Simulation summary

[Pb(C3H4N2)2(H2O)4]2+ (solvent: water), pentagonal pyramidal, singlet, ligand bound by 2 ring N, protonated at ring N ×2; ligand, in any protonation state: pyrazole by B3LYP-D4/C-PCM with 12 explicit outer waters => Pb–N(ligand ring) bond length (mean) 2.579 Å, mean Pb–O(water) bond distance 2.736 Å, number of hydrogen bonds accepted from the solute by outer-shell water molecules 8, number of hydrogen bonds accepted from outer-sphere water molecules 2